When the reaction cyclo[C(C(C)(CH))CHCHCCHCH]* → CHCHC(C(C)(CH))CHCHC* on Ru(10-11) is calculated with harmonic transition-state theory on optB88-vdW//rev-vdW-DF2 (remark: the same calculation in rev-vdW-DF2 missed its lab check on barriers), the decadic logarithm of the forward rate coefficient in s⁻¹ at 200 °C is 2.7, the decadic logarithm of the forward rate coefficient in s⁻¹ at 300 °C is 4.6, the decadic logarithm of the forward rate coefficient in s⁻¹ at 400 °C is 5.9 and the common logarithm of the rate constant of the back reaction in s⁻¹ at 300 °C is 1.7. When the reaction MoO2Cl* → MoO2* + Cl* on Si-terminated hexagonal MoSi2(10-11) is calculated with harmonic transition-state theory on optB88-vdW//rev-vdW-DF2 (remark: the same calculation in rev-vdW-DF2 missed its lab check on barriers), the decadic logarithm of the forward rate coefficient in s⁻¹ at 200 °C is 5.8, the decadic logarithm of the forward rate coefficient in s⁻¹ at 300 °C is 6.9, the decadic logarithm of the forward rate coefficient in s⁻¹ at 400 °C is 7.7 and the 300 °C reverse rate constant per site at unit coverages, log10(k/s⁻¹) is 6.4. We ran harmonic transition-state theory on RPBE//rev-vdW-DF2 on the reaction cyclo[CH(Si)CHCHCHCH]* → (Cp)* + Si* on Si-terminated C49-TiSi2(021) (axes a < c < b) and found that its decadic logarithm of the forward rate coefficient in s⁻¹ at 200 °C is 3.7, its decadic logarithm of the forward rate coefficient in s⁻¹ at 300 °C is 5.2, its decadic logarithm of the forward rate coefficient in s⁻¹ at 400 °C is 6.3 and its 300 °C reverse rate constant per site at unit coverages, log10(k/s⁻¹) is 8.9. We ran harmonic transition-state theory on RPBE//rev-vdW-DF2 on *SiCl$_3$F → *SiCl$_2$F + *Cl on CoSi$_2$(111) (Si-terminated) (remark: the reactant is unbound in this method, so this means little) and found that its decadic logarithm of the forward rate coefficient in s⁻¹ at 200 °C is -1.9, its decadic logarithm of the forward rate coefficient in s⁻¹ at 300 °C is 0.6 and its decadic logarithm of the forward rate coefficient in s⁻¹ at 400 °C is 2.3. We ran harmonic transition-state theory on optB88-vdW//rev-vdW-DF2 on the surface reaction cyclo[CH$_2$CH$_2$CH$_2$CH$_2$CH$_2$]* → cyclo[CH$_2$CH$_2$CH$_2$CH$_2$CH]* + H* over the Al-terminated (110) plane of Al$_3$Ti (remark: the same calculation in rev-vdW-DF2 missed its lab check on barriers) and found that its decadic logarithm of the forward rate coefficient in s⁻¹ at 200 °C is -3.0, its decadic logarithm of the forward rate coefficient in s⁻¹ at 300 °C is -0.4, its decadic logarithm of the forward rate coefficient in s⁻¹ at 400 °C is 1.4, its 300 °C reverse rate constant per site at unit coverages, log10(k/s⁻¹) is 4.3 and its log10 of the reactive uptake coefficient per gas-surface collision at T = 300 °C is -12.2. When NiAl(110), Al/Ni-terminated: C$_2$H$_2$* → 2 CH* is calculated with harmonic transition-state theory on RPBE//rev-vdW-DF2, the decadic logarithm of the forward rate coefficient in s⁻¹ at 200 °C is -2.6, the decadic logarithm of the forward rate coefficient in s⁻¹ at 300 °C is 0.2, the decadic logarithm of the forward rate coefficient in s⁻¹ at 400 °C is 2.1, the 300 °C reverse rate constant per site at unit coverages, log10(k/s⁻¹) is 4.3 and the log10 of the reactive uptake coefficient per gas-surface collision at T = 300 °C is -4.5. We ran harmonic transition-state theory on RPBE//rev-vdW-DF2 on the reaction Ru(OH)* → Ru* + OH* on Ru/Si-terminated CsCl-type RuSi(110) (remark: the surface itself rearranges) and found that its decadic logarithm of the forward rate coefficient in s⁻¹ at 200 °C is 3.7, its decadic logarithm of the forward rate coefficient in s⁻¹ at 300 °C is 5.2, its decadic logarithm of the forward rate coefficient in s⁻¹ at 400 °C is 6.3 and its 300 °C reverse rate constant per site at unit coverages, log10(k/s⁻¹) is 8.4. When the surface reaction IrH(PF$_3$)$_3$_ads → Ir(PF$_3$)$_3$_ads + H_ads on single-crystal Ir(111) is calculated with harmonic transition-state theory on r²SCAN+rVV10//rev-vdW-DF2 (remark: the same calculation in rev-vdW-DF2 missed its lab check on barriers), the decadic logarithm of the forward rate coefficient in s⁻¹ at 200 °C is 12.6, the decadic logarithm of the forward rate coefficient in s⁻¹ at 300 °C is 12.7, the decadic logarithm of the forward rate coefficient in s⁻¹ at 400 °C is 12.8 and the 300 °C reverse rate constant per site at unit coverages, log10(k/s⁻¹) is 10.2. We ran harmonic transition-state theory on RPBE//rev-vdW-DF2 on *CH$_2$NH$_2$ → *CH$_2$NH + *H on RuAl(100) (Al-terminated) and found that its decadic logarithm of the forward rate coefficient in s⁻¹ at 200 °C is 2.8, its decadic logarithm of the forward rate coefficient in s⁻¹ at 300 °C is 4.6, its decadic logarithm of the forward rate coefficient in s⁻¹ at 400 °C is 5.8 and its 300 °C reverse rate constant per site at unit coverages, log10(k/s⁻¹) is 6.3. When O atom transfer from adsorbed WO$_2$Cl to the Si-terminated (112) surface of tetragonal WSi$_2$, leaving WOCl* is calculated with harmonic transition-state theory on r²SCAN+rVV10//rev-vdW-DF2 (remark: the same calculation in rev-vdW-DF2 missed its lab check on barriers; the saddle has no imaginary mode on a rigid slab), the decadic logarithm of the forward rate coefficient in s⁻¹ at 200 °C is -1.3, the decadic logarithm of the forward rate coefficient in s⁻¹ at 300 °C is 1.2 and the decadic logarithm of the forward rate coefficient in s⁻¹ at 400 °C is 2.9. We ran harmonic transition-state theory on RPBE//rev-vdW-DF2 on the dissociation of SiH$_2$N(C(CH$_3$)(NCH$_3$))(CH$_3$)* into Me-amd* and SiH$_2$* on the Ni-terminated δ-Ni$_2$Si(100) surface (axes b < a < c) (Me-amd: N,N'-dimethylacetamidinate) (remark: no saddle was found on the path) and found that its decadic logarithm of the forward rate coefficient in s⁻¹ at 200 °C is 11.7, its decadic logarithm of the forward rate coefficient in s⁻¹ at 300 °C is 12.2, its decadic logarithm of the forward rate coefficient in s⁻¹ at 400 °C is 12.6 and its 300 °C reverse rate constant per site at unit coverages, log10(k/s⁻¹) is 11.7. We ran harmonic transition-state theory on RPBE//rev-vdW-DF2 on the reaction CH3CH* → CH3* + CH* on N/Ti-terminated TiN(100) and found that its decadic logarithm of the forward rate coefficient in s⁻¹ at 200 °C is -0.4, its decadic logarithm of the forward rate coefficient in s⁻¹ at 300 °C is 2.0, its decadic logarithm of the forward rate coefficient in s⁻¹ at 400 °C is 3.8 and its 300 °C reverse rate constant per site at unit coverages, log10(k/s⁻¹) is 4.5. When AlH(CH$_3$)$_2$Cl* → AlH(CH$_3$)$_2$* + Cl* on Al/Rh-terminated RhAl(110) is calculated with harmonic transition-state theory on rev-vdW-DF2 (remark: this method missed its lab check on barriers; a bond is so stretched that an adsorbate may be little more than its pieces; the barrier may be far too high, as the path may not begin at the reactant's lowest pose; only an estimate, as no saddle converged), the decadic logarithm of the forward rate coefficient in s⁻¹ at 200 °C is 9.6, the decadic logarithm of the forward rate coefficient in s⁻¹ at 300 °C is 10.1, the decadic logarithm of the forward rate coefficient in s⁻¹ at 400 °C is 10.4 and the 300 °C reverse rate constant per site at unit coverages, log10(k/s⁻¹) is 9.4. When the reaction hfac* → CF3CCHC(CF3)O* + O* on Al-terminated θ-CuAl2(001) (hfac: hexafluoroacetylacetonate) is calculated with harmonic transition-state theory on r²SCAN+rVV10//rev-vdW-DF2 (remark: the same calculation in rev-vdW-DF2 missed its lab check on barriers; the surface itself rearranges), the decadic logarithm of the forward rate coefficient in s⁻¹ at 200 °C is 10.7, the decadic logarithm of the forward rate coefficient in s⁻¹ at 300 °C is 11.2, the decadic logarithm of the forward rate coefficient in s⁻¹ at 400 °C is 11.5 and the 300 °C reverse rate constant per site at unit coverages, log10(k/s⁻¹) is -2.1. When Co(CO)(ads) → Co(ads) + CO(ads) on Co(0001) is calculated with harmonic transition-state theory on rev-vdW-DF2 (remark: this method missed its lab check on barriers), the decadic logarithm of the forward rate coefficient in s⁻¹ at 200 °C is 11.8, the decadic logarithm of the forward rate coefficient in s⁻¹ at 300 °C is 12.0, the decadic logarithm of the forward rate coefficient in s⁻¹ at 400 °C is 12.1 and the 300 °C reverse rate constant per site at unit coverages, log10(k/s⁻¹) is 10.9. We ran harmonic transition-state theory on r²SCAN+rVV10//rev-vdW-DF2 on the reaction H2* → 2 H* on Mo(321) precovered with 5.4 SiCl per nm² (1.11 nm² cell) (remark: the same calculation in rev-vdW-DF2 missed its lab check on clean surfaces' barriers; an adsorbed state may be short-lived; it may split as it lands; the layer is metastable) and found that its decadic logarithm of the forward rate coefficient in s⁻¹ at 200 °C is 12.5, its decadic logarithm of the forward rate coefficient in s⁻¹ at 300 °C is 12.6 and its decadic logarithm of the forward rate coefficient in s⁻¹ at 400 °C is 12.6. We ran harmonic transition-state theory on RPBE//rev-vdW-DF2 on *CCHCHCHC → *CHCHC + *CHC on the Si-terminated (111) facet of NiSi$_2$ (remark: the surface itself rearranges) and found that its decadic logarithm of the forward rate coefficient in s⁻¹ at 200 °C is -0.6, its decadic logarithm of the forward rate coefficient in s⁻¹ at 300 °C is 1.8 and its decadic logarithm of the forward rate coefficient in s⁻¹ at 400 °C is 3.4. When the MoNF$_4$(a) + H(a) → MoNF$_3$(a) + HF(a) step on a β-Mo$_2$N(001) slab with both Mo and N in the terminating layer is calculated with harmonic transition-state theory on RPBE//rev-vdW-DF2, the base-10 logarithm of the per-site forward rate constant in s⁻¹ at 200 °C and unit coverages is -1.7, the base-10 logarithm of the per-site forward rate constant in s⁻¹ at 300 °C and unit coverages is 1.0, the base-10 logarithm of the per-site forward rate constant in s⁻¹ at 400 °C and unit coverages is 2.9 and the 300 °C reverse rate constant per site at unit coverages, log10(k/s⁻¹) is 8.8. We ran harmonic transition-state theory on r²SCAN+rVV10//rev-vdW-DF2 on the reaction Rh(cyclo[CH2CH2CHCHCH2CHCHCH])(EtCp)* → Rh(EtCp)* + cyclo[CH2CH2CHCHCH2CHCHCH]* on Rh(111) (remark: the same calculation in rev-vdW-DF2 missed its lab check on barriers; DFT didn't follow the whole path; the slab's lower magnetic state isn't used) and found that its decadic logarithm of the forward rate coefficient in s⁻¹ at 200 °C is 1.8, its decadic logarithm of the forward rate coefficient in s⁻¹ at 300 °C is 3.7, its decadic logarithm of the forward rate coefficient in s⁻¹ at 400 °C is 5.1 and its 300 °C reverse rate constant per site at unit coverages, log10(k/s⁻¹) is 1.1. We ran harmonic transition-state theory on r²SCAN+rVV10//rev-vdW-DF2 on the decomposition step of surface-bound cyclic CH$_2$CH$_2$CH$_2$CHCH to cyclic CH$_2$CH$_2$CHCHCH plus adsorbed H on Al/Sc-terminated Al$_3$Sc(111) (remark: the same calculation in rev-vdW-DF2 missed its lab check on barriers) and found that its decadic logarithm of the forward rate coefficient in s⁻¹ at 200 °C is 6.9, its decadic logarithm of the forward rate coefficient in s⁻¹ at 300 °C is 8.0, its decadic logarithm of the forward rate coefficient in s⁻¹ at 400 °C is 8.8, its 300 °C reverse rate constant per site at unit coverages, log10(k/s⁻¹) is 8.2 and its log10 of the reactive uptake coefficient per gas-surface collision at T = 300 °C is -1.6. We ran harmonic transition-state theory on r²SCAN+rVV10//rev-vdW-DF2 on the reaction HCN* → CH* + N* on Cu(111) (remark: the same calculation in rev-vdW-DF2 missed its lab check on barriers) and found that its decadic logarithm of the forward rate coefficient in s⁻¹ at 200 °C is -11.3, its decadic logarithm of the forward rate coefficient in s⁻¹ at 300 °C is -7.5, its decadic logarithm of the forward rate coefficient in s⁻¹ at 400 °C is -4.8, its 300 °C reverse rate constant per site at unit coverages, log10(k/s⁻¹) is 7.1 and its log10 of the reactive uptake coefficient per gas-surface collision at T = 300 °C is -18.1. We ran harmonic transition-state theory on rev-vdW-DF2 on NbCl$_5$* + SiCl$_3$* → NbCl$_4$* + SiCl$_4$* on NbSi$_2$(10-12) (Si termination) (remark: this method missed its lab check on barriers; the surface itself rearranges; a much lower path may exist; further bonds break past the saddle) and found that its base-10 logarithm of the per-site forward rate constant in s⁻¹ at 200 °C and unit coverages is -1.2, its base-10 logarithm of the per-site forward rate constant in s⁻¹ at 300 °C and unit coverages is 1.3, its base-10 logarithm of the per-site forward rate constant in s⁻¹ at 400 °C and unit coverages is 3.0 and its 300 °C reverse rate constant per site at unit coverages, log10(k/s⁻¹) is 5.2. We ran harmonic transition-state theory on RPBE//rev-vdW-DF2 on the surface reaction CHNH$_2$_ads → CHNH_ads + H_ads on single-crystal Ni(111) and found that its decadic logarithm of the forward rate coefficient in s⁻¹ at 200 °C is 5.1, its decadic logarithm of the forward rate coefficient in s⁻¹ at 300 °C is 6.6, its decadic logarithm of the forward rate coefficient in s⁻¹ at 400 °C is 7.7 and its 300 °C reverse rate constant per site at unit coverages, log10(k/s⁻¹) is 3.4. When AlH$_2$F* -> AlHF* + H* on γ-TiAl(110) with Al termination is calculated with harmonic transition-state theory on r²SCAN+rVV10//rev-vdW-DF2 (remark: the same calculation in rev-vdW-DF2 missed its lab check on barriers; a bond is so stretched that an adsorbate may be little more than its pieces; the slab's lower magnetic state isn't used), the decadic logarithm of the forward rate coefficient in s⁻¹ at 200 °C is 12.1, the decadic logarithm of the forward rate coefficient in s⁻¹ at 300 °C is 12.3 and the decadic logarithm of the forward rate coefficient in s⁻¹ at 400 °C is 12.5. We ran harmonic transition-state theory on RPBE//rev-vdW-DF2 on the reaction SiHI* → SiH* + I* on Si-terminated ZrSi2(021) (axes c < a < b) and found that its decadic logarithm of the forward rate coefficient in s⁻¹ at 200 °C is 9.1, its decadic logarithm of the forward rate coefficient in s⁻¹ at 300 °C is 9.7, its decadic logarithm of the forward rate coefficient in s⁻¹ at 400 °C is 10.1 and its 300 °C reverse rate constant per site at unit coverages, log10(k/s⁻¹) is 3.1. When the surface reaction CHC(a) → C2(a) + H(a) on the Si termination of TiSi(210) (unit cell axes b < c < a) is calculated with harmonic transition-state theory on optB88-vdW//rev-vdW-DF2 (remark: the same calculation in rev-vdW-DF2 missed its lab check on barriers), the decadic logarithm of the forward rate coefficient in s⁻¹ at 200 °C is 1.8, the decadic logarithm of the forward rate coefficient in s⁻¹ at 300 °C is 3.8, the decadic logarithm of the forward rate coefficient in s⁻¹ at 400 °C is 5.2 and the 300 °C reverse rate constant per site at unit coverages, log10(k/s⁻¹) is 7.2. We ran harmonic transition-state theory on r²SCAN+rVV10//rev-vdW-DF2 on CH$_2$C* → CHC* + H* on Al/Co-terminated CoAl(110) (remark: the same calculation in rev-vdW-DF2 missed its lab check on barriers; the slab's lower magnetic state isn't used) and found that its decadic logarithm of the forward rate coefficient in s⁻¹ at 200 °C is 5.2, its decadic logarithm of the forward rate coefficient in s⁻¹ at 300 °C is 6.6, its decadic logarithm of the forward rate coefficient in s⁻¹ at 400 °C is 7.7 and its 300 °C reverse rate constant per site at unit coverages, log10(k/s⁻¹) is 5.1. When the dissociation of SiH$_2$N(C(CH$_3$)(NCH$_3$))(CH$_3$)* into Me-amd* and SiH$_2$* on the Si-terminated (011) surface of MnP-type RhSi (axes b < a < c) (Me-amd: N,N'-dimethylacetamidinate) is calculated with harmonic transition-state theory on RPBE//rev-vdW-DF2, the decadic logarithm of the forward rate coefficient in s⁻¹ at 200 °C is 5.1, the decadic logarithm of the forward rate coefficient in s⁻¹ at 300 °C is 6.4, the decadic logarithm of the forward rate coefficient in s⁻¹ at 400 °C is 7.3 and the 300 °C reverse rate constant per site at unit coverages, log10(k/s⁻¹) is 6.9. When CH$_3$CHCH* -> CH$_3$CCH* + H* on IrSi(011) with Si termination, in the b < a < c setting is calculated with harmonic transition-state theory on r²SCAN+rVV10//rev-vdW-DF2 (remark: the same calculation in rev-vdW-DF2 missed its lab check on barriers), the decadic logarithm of the forward rate coefficient in s⁻¹ at 200 °C is 5.0, the decadic logarithm of the forward rate coefficient in s⁻¹ at 300 °C is 6.5, the decadic logarithm of the forward rate coefficient in s⁻¹ at 400 °C is 7.5 and the 300 °C reverse rate constant per site at unit coverages, log10(k/s⁻¹) is 4.6.